First-principles data

Calculations on Ca3Zn2Ge2 (space group C2/m) with r2SCAN yield a R at λ = 450 nm of 49 %, a R at λ = 550 nm of 52 %, a R at λ = 633 nm of 50 % and a R at λ = 650 nm of 48 %.